Calculated properties

Task: estimate the LAK result for HfCrNO (R3m, rhombohedral) (constrained to the HfTiNO lattice).
Answer: computed band gap 0.00 eV

Task: estimate the MACE-MPA-0 (machine-learned potential) result for the titanium vanadium nitride Ti4VN5 (R-3m, rhombohedral).
Answer: incompressibility 240 GPa